Computed values

Formula & Case & Theory & Remark & Result \\
\hline
Si(CH2CH2CF3)(CH3)2-OSiH3 (a model compound for silanized oxides or low-k films) undergoing Si–O cleavage by HF2⁻ in aqueous medium & 1 M etchant, 3 more waters treated explicitly, direct channel with no intermediate adduct, distinct from the lowest-lying path found & PBE0-D3(BJ)/SMD//B3LYP-D4 & this method missed its lab check & Gibbs free energy of activation ΔG‡ at 25 °C for the greatest climb from the reactants or any previously reached minimum 102.9 kJ mol⁻¹ \\
cleavage of the Ge–O bond by HF in water for the Ge(OH)3-OSiH3 cluster model of oxidized SiGe & no additional explicit waters, 1 M etchant, associative pathway & ωB97M-V/C-PCM//B3LYP-D4 & this method missed its lab check & Gibbs free energy of activation ΔG‡ at 25 °C for the greatest climb from the reactants or any previously reached minimum 79.4 kJ mol⁻¹; log10 k (Eyring, per bond, k in s⁻¹, 25 °C, 1 M etchant) -1.1 \\